Crystal, Symmetry, Case, Method, Surface energy per unit area [J/m²]
Ca2Au2Pb, P4/mbm, "(100) surface, 7.8 Å film", PET-OMAD-S (machine-learned potential), 0.77